Compound; Symmetry; Case; Method; Remark; Result
the reaction MoOI4* → MoI4* + O* on Si-terminated Mo5Si3(110); -; -; rev-vdW-DF2; this method puts whole depositions too far uphill; ΔE_rxn (species adsorbed separately) -0.27 eV
HF-induced splitting of MoO2(OH)-OMoO2OH (MoO3 model cluster) at its Mo–O bond under aqueous conditions; -; 1 further explicit water, [etchant] = 1 M, path with the metal binding the incoming group first; ωB97M-V/SMD//B3LYP-D4; "this method missed its lab check; includes the metal's uptake of water; the metal may hold too few waters; forms with a further bridge, which can be much lower, were left out"; "reactant complex (RC) electronic energy relative to infinitely separated reactants -33.3 kJ/mol; Eel(TS1) − Eel(separated reactants) for Mo–F bond formation with H transfer -22.2 kJ/mol; electronic energy change from separated reactants to the intermediate in which the metal has gained a ligand other than water and the bond is still intact -81.1 kJ/mol; Eel(product complex) − Eel(separated reactants) -26.7 kJ/mol"
TaC; Fm-3m; free-standing 0.39 nm thick (111) film, 3 atomic layers, both faces Ta-terminated; PBEsol on rescaled r2SCAN geometries; not checked against measurements; "per-atom excess energy E_exc vs. bulk (0 K, extra atoms vs. Ta metal) 0.843 eV/atom; nominal-area surface energy γ (0 K, excess atoms at the chemical potential of bulk Ta metal) 2.37 J m⁻²"
zincblende GaP; F-43m, cubic; Hg substitutional on Ga (Hg_Ga), charge 0, spin 1/2, about Cs symmetry, nucleus: P with 4 Ga at 2.36 Å, 7.84 Å from the atom with the most spin, mean of 2 alike; PBEsol on HSE06 geometries; "probably depends on the cell's size; sensitive to the k-mesh"; Voronoi atomic spin population ρ 0.019 electrons
Mo(C6H6)2(g) + 2/3 Si3H8(g) → MoSi2(s) + 2 C6H6(g) + 8/3 H2(g); -; -; r2SCAN+rVV10//rev-vdW-DF2; this method missed its lab check, putting depositions too far uphill; "E_elec(products) − E_elec(reactants) -3.42 eV; Gibbs free energy change at 200 °C for gaseous reactants and products each at 1 bar -5.11 eV; Gibbs free energy change at 300 °C for gaseous reactants and products each at 1 bar -5.44 eV; Gibbs free energy change at 400 °C for gaseous reactants and products each at 1 bar -5.77 eV"
OH-terminated SiO2(101) (α-cristobalite, single silanols, 4.9 OH nm⁻²); -; etch step (*O)SiF2(CH3) + H2O(g) → *OH + SiF2(CH3)(OH)(g) (H2O breaking the last Si-O back bond), 1.63 nm² surface cell; r2SCAN+rVV10; -; "slab HOMO energy vs. vacuum after reaction, with any gas-phase product removed -8.33 eV; lowest unoccupied energy level of the slab relative to vacuum after the reaction step and removal of any gaseous product -1.61 eV; shift in the out-of-plane dipole per cell relative to the pre-step surface (positive toward vacuum, after reaction and loss of any volatile product) -0.16 e Å"
aqueous-phase silicon–oxygen bond scission by H3PO4 with H3O⁺ participation in silicon oxynitride modeled as the Si(NH2)(OH)2-OSiH3 cluster; -; 3 additional explicit water molecules, 1 M preassociated etchant, associative pathway; ωB97M-V/C-PCM//B3LYP-D4; this method missed its lab check; "G(reactant complex) − G(separated reactants) at 25 °C -2.9 kJ/mol; activation free energy from the separated reactants to the first transition state (Si–O bond formation) at 25 °C 17.4 kJ/mol; Gibbs free energy of the first intermediate (adduct) relative to the separated reactants at 25 °C -0.1 kJ/mol; Gibbs energy at 25 °C of the second transition state, where the silicon–oxygen bond forms, referenced to infinitely separated reactants 32.5 kJ/mol; Gibbs free energy change from the separated reactants to the second intermediate, an adduct, at 25 °C 3.0 kJ/mol; relative Gibbs energy of the third transition state (hydrogen transfer, 25 °C, separated reactants = 0) 2.3 kJ/mol"
HfO2(001) (monoclinic, hydroxylated, 7.6 bridging OH/nm²); -; "band of the O-H stretch of hydrogen-bonded OH bonded to two Hf (the higher in wavenumber of 2 such; one mode per cell) at the reacting site before the step O-H* + O-HfCl3* → (O)2HfCl2* + HCl (earlier: HfCl4 binds at O-H and loses Cl as HCl; one surface proton had also moved), cell area 1.1 nm²"; rev-vdW-DF2; such values missed their lab check in r2SCAN+rVV10; harmonic wavenumber 3405 cm-1
Ru(0001), with a quarter layer of O in hcp hollows (2×2); -; F atom (bonded to C) of intact adsorbed CH2F2, coverage 0.99 per nm²; r2SCAN on r2SCAN+rVV10 geometries; -; "initial-state Bader charge of F (no core hole) -0.66 e; Bader atomic charge q(F) in the core-hole final state, hole charge counted 0.04 e; number of electrons gained by the adsorbate on core-hole formation from Bader analysis, which overestimates the charge transfer 0.30"
hexagonal La2O3; P-3m1, trigonal; vacancy–Hf defect pair (V_O–Hf_La), charge -2, spin 3/2, on the O site with 4 La at a mean 2.39 Å, about C3v symmetry, nucleus: La with 6 O at 2.39 to 2.97 Å, with the most spin, mean of 3 alike; r2SCAN on HSE06 geometries; "hardly checked against measurements for such a metal; the ground state is unsure; the orbital term is left out, and may be large; the isotropic part lacks core polarization"; "isotropic hyperfine constant a_iso of ¹³⁹La 81.1 MHz; lanthanum-139 axial hyperfine parameter b (with A∥ = a + 2b) 5.93 MHz"
an N dangling bond (backed by two Si) with O in place of the N near the interface of nitrided SiO2 on Si(110); -; 0.2 Å into the Si from interface 2; HSE06; one site in one model; "total spin magnetic moment (q = 0) 0.00 μB; shortest bond distance from the O atom, to a neighbouring Si, charge state 0 1.606 Å; IAO charge on the oxygen atom (q = 0) -0.90 e"
C; Fd-3m; Mg on C's site next to Si on C's site, charge +1, spin 1/2, about Cs symmetry, nucleus: C with 4 C at 1.48 to 1.57 Å, 1.48 Å from the atom with the most spin, mean of 2 alike; DD-PBE0 on HSE06 geometries; probably depends on the cell's size; "isotropic HFCC for ¹³C -8.35 MHz; dipolar ¹³C hyperfine coupling constant T (A∥ = a_iso + 2T) 2.77 MHz; Voronoi atomic spin population ρ 0.012 electrons"
a shorted capacitor of polar (Pca21) Hf0.5Zr0.5O2 (001) between Ta-ended TaN(111) electrodes; -; 10 cation planes thick, ordered alloy, rock-salt TaN strained to fit the film, abrupt single-domain model, polarization counted from cubic fluorite; TASK on r2SCAN+rVV10 geometries; "not checked against measurements; an electrode reconstructed"; out-of-plane electric field in the film (negative when opposite to the polarization) 3.9 MV/cm
MFM capacitor at 0 V (ferroelectric: Pca21 Hf0.5Zr0.5O2 (111), both electrodes: Rh (111)); -; 6 cation planes thick, ordered alloy, fcc Rh strained to fit the film, abrupt single-domain model, polarization counted from cubic fluorite, with 1/2 H added for each outermost cation at its top interface; TASK on r2SCAN+rVV10 geometries; "not checked against measurements; such voltages were far off in lab checks, mostly with the wrong sign"; built-in potential Vbi (n-type Schottky barrier at the top electrode minus that at the bottom, at D = 0) 0.04 V
gas-phase conversion of ScCl3 to Sc(SiCl3)Cl2 via silylation by Si2Cl6 with release of SiCl4; -; -; ωB97X-D3(BJ); -; "length of the first reactant's scandium–chlorine bond undergoing reaction 2.27 Å; Sc–Cl Mayer bond order in the first reactant (reacting bond) 1.09; first reactant's Hirshfeld charge on scandium 0.70 e; reacting Si–Si bond distance in reactant 2 2.31 Å; Mayer bond order of the reacting Si–Si bond in the second reactant 0.90; net atomic charge of the reacting Si in reactant 2 by Hirshfeld partitioning 0.24 e"
AlSb; F-43m; Cl on Sb's site, neutral, Cl relaxed off the site, like an interstitial beside a vacancy, 1e20 defects/cm³; r2SCAN + T-matrix and Boltzmann transport; this method missed its lab check; "lattice thermal conductivity at room temperature with defect scattering from the mass difference only 34.5 W/m-K; LTC at room temperature with the defect modelled solely by changes in interatomic force constants 14.6 W/m-K"
zinc-blende InP; F-43m; interstitial C, neutral, 2 unpaired electrons; PBEsol; -; "on-site force constant of C along the softest direction 1.4 eV/Å²; on-site force constant of C along the intermediate principal axis 14.0 eV/Å²; maximum principal value of the onsite force-constant tensor Φii of the carbon atom 29.9 eV/Å²"
Al1 C1 Ta2; P6_3/mmc, hexagonal; Os substitutional on Al (Os_Al); r2SCAN; -; "magnetic moment on the Os atom 0 μB; V_rel 0.9 Å³; d_min(Os-Ta) 2.83 Å; d_min(Os-Al) 2.90 Å"
zincblende ZnSe; -; vacancy–Al defect pair (V_Zn–Al_Zn), ground-state structure at each charge state q; DD-r2SCAN; not checked against measurements; "lowest diagonal component of the elastic dipole tensor in its principal axes, for charge state -1 and a Fermi level at the valence band edge (positive if it swells the crystal) -5.2 eV; middle of the three eigenvalues of the elastic dipole P, charge state q = -1, Fermi level pinned at the VBM, P > 0 for expansion -5.1 eV; largest elastic dipole eigenvalue at charge -1, Fermi energy at the valence-band maximum (positive if the lattice expands) -4.5 eV"
4H-SiC; -; N–Si defect pair (N_i–Si_C), ground-state structure at each charge state q; DD-r2SCAN; "the pair may not be bound; not checked against measurements"; "lowest diagonal component of the elastic dipole tensor in its principal axes, for charge state -1 and a Fermi level at the valence band edge (positive if it swells the crystal) 30.7 eV; middle of the three eigenvalues of the elastic dipole P, charge state q = -1, Fermi level pinned at the VBM, P > 0 for expansion 34.2 eV; largest elastic dipole eigenvalue at charge -1, Fermi energy at the valence-band maximum (positive if the lattice expands) 49.7 eV"
interstitial H near the interfaces of ZrO2 over SiO2 on Si(001); -; depth 1.0 Å into a-ZrO2 from the second SiO2–ZrO2 interface (interface 3), q = +1: 1 O neighbours, q = -1: 2 Zr neighbours; HSE06; "one site in one model; the H stays a proton, with its electrons on the stack's own atoms; this method missed its lab check"; isotropic HFCC (91Zr) of the atom with the largest spin population, charge state 0 47.3 MHz
VC; Fm-3m; B migration by the interstitial mechanism, at the highest saddle for diffusion in three dimensions, B next to 2 C; r2SCAN; run without spin, though r2SCAN would give the crystal moments; "d_min(B-C) 1.45 Å; B offset from the nearest ideal V position 1.47 Å; B hop length 2.08 Å"
gaseous B2Cl4; -; name: diboron tetrachloride; binary-encounter-Bethe (BEB) theory on G0W0 levels//ωB97X-D3(BJ); not checked against measurements; "total electron ionization cross section at 12 eV 0.112 Å²; total electron ionization cross section at 15 eV 1.81 Å²; total electron ionization cross section at 20 eV 5.88 Å²; total electron ionization cross section at 30 eV 11.5 Å²; total electron ionization cross section at 50 eV 15.9 Å²; total electron ionization cross section at 70 eV 16.6 Å²"
otherwise clean Si0.5Ge0.5(001)-(2×1) strained to the Si lattice constant (−2.0%); -; "reaction BH* → B* + H* (decomposition of an adsorbed fragment; the group's H moves to a surface Si atom that is two bonds from its site) bridging the two atoms of one dimer (Si and Si), 2.36 nm² surface cell"; transition-state theory on r2SCAN+rVV10; "this method missed its lab check on barriers; may be too high, as neighbouring dimers tilt alike at a saddle; one random arrangement of the alloy"; "log10[k(400 °C)/s⁻¹] 1.7; log10[k(600 °C)/s⁻¹] 4.4; log10[k(800 °C)/s⁻¹] 6.0; log10[k(1000 °C)/s⁻¹] 7.2"
non-crystalline SnO2; -; reaction Sn-O + H2O → Sn-OH + H-O of one molecule with one Sn-O bond, one site chosen for a low-lying TS, d(Sn–O) = 1.93 Å, ∠Sn–O–Sn = 128°, 5 O on the attacked Sn, 2 Sn on the leaving O; rev-vdW-DF2 on r2SCAN+rVV10 geometries; "the same calculation in r2SCAN+rVV10 missed its lab check on reaction energies; a learned potential made the glass; other bonds change too; the search is unsure in glasses with a metal; the attacked bond doesn't fully break"; overall reaction energy from the free gas molecule and guest-free glass to the product (negative if downhill) -1.13 eV
reaction Rh(Cp)* → Rh(cyclo[CCHCHCHCH])* + H* on Al/Rh-terminated RhAl(110) precovered with 3.0 Cl per nm²; -; surface cell area 1.01 nm²; r2SCAN+rVV10//rev-vdW-DF2; this method puts whole depositions too far uphill; ΔE_rxn (species adsorbed separately) 0.22 eV
GaMe3 adsorbed on bare amorphous Al2O3; -; coverage 0.90 per nm², reacted: split into GaC2H6 (on O) and CH3 (on Al), 1 Ga-C bond opened; r2SCAN+rVV10; "not checked against measurements; one small patch, and a learned potential made the glass; other products may be lower"; reactive adsorption energy from the gas (negative if exothermic) -2.38 eV
saddle point for the gas-phase SiHCl3 + HBr → SiBrCl3 + H2 protonolysis reaction; -; S = 0 pathway; ωB97X-D3(BJ); -; "absolute value of the imaginary frequency 896 cm-1; length of the additional Si-H bond between the two reactants 1.80 Å; Si-H Mayer bond order (extra bond between the reactants) 0.22; Hirshfeld partial charge summed over the first reactant's atoms 0.11 e"
H diffusion along the Σ19 (116)[1-10] symmetric tilt grain boundary in bcc Mo; -; -; PBEsol; the same calculation in r2SCAN missed its lab check; "H interstitial migration barrier along [1-10] 0.16 eV; H interstitial migration barrier along [33-1] 1.17 eV"
the gas-phase ligand exchange Ti(CH3)I3 + Al(CH3)3 → Ti(CH3)2I2 + Al(CH3)2I; -; -; ωB97X-D3(BJ); -; "entropy of activation at 298 K with respect to the free reactants (singlet channel, 1 bar standard state) -182.2 J/(mol K); zero-point energy of the singlet transition state relative to the separated reactants 5.4 kJ/mol"
Ga vacancy point defect near the junction of GaN(0001) and Al0.25Ga0.75N lattice-coherent with it in the plane; -; 1.0 Å inside GaN from its Ga-polar (0001) interface with Al0.25Ga0.75N (interface 1), bonded to 4 N; HSE06; "one site in one model; a metastable level; the defect moves or rebonds away from this site; a broken-symmetry spin state; this method missed its lab check"; "defect transition level (+2/+1) above EV of GaN 0.87 eV; trap depth below the GaN conduction band edge, +2/+1 transition 2.34 eV; defect transition level (+2/+1) above EV of Al0.25Ga0.75N 1.09 eV; trap depth below the Al0.25Ga0.75N conduction band edge, +2/+1 transition 2.62 eV"
GaF3(01-12) surface at its five-coordinated site; -; ligand transfer F* + B(CH3)3 → CH3* + BF(CH3)2, which hands CH3 to a top Ga atom (originally bonded to 5 F), 2.01 nm² surface cell; r2SCAN+rVV10; not checked against measurements; "binding energy of the reactant on the surface before reaction (negative if bound) -0.82 eV; reaction energy from the separated reactants to the separated products -0.03 eV; energy change from the separated reactants to the products as adsorbed, desorption not included -1.18 eV; ΔE_des of the gaseous product 1.16 eV"